Computed values

Q: What does r2SCAN+rVV10 give for Y₂CeTl₃Te₆ in C2/m, No. 12?
A: The theoretical minimum direct energy gap is 0.97 eV and the bandgap calculated with spin–orbit coupling (SOC) is 0.75 eV.